Q: What does WC give for BaLuO6Cl (P312)?
A: The energy of formation is -1.49 eV/atom.

Q: What does optB86b-vdW give for WTlOI₂Br₂ (No. 12) (remark: doubtful: it includes the strain energy of another functional's geometry)?
A: The energy of formation is -1.07 eV/atom.